DFT-PBEsol run on Ag₄Cu₄ZnCd₃ (Pmm2) (remark: doubtful: the cell and its end members may not have kept one structure) finished: mixing energy relative to AgCuCd and AgCuZn in the Imma structure = 1.383 meV atom⁻¹